Calculated properties

Formula & Space group & Theory & Remark & Electronic density of states near the Fermi level (within about 0.2 eV) [states/eV per atom] \\
\hline
TiCr2CN2 & P3m1 & DFT-HSE06 & doubtful: the cells may be in different spin or electronic states, so their differences needn't come from the stated change & 0.066 \\
CaLaSi2 & Pmc21 & LDA (VWN) & - & 0.736 \\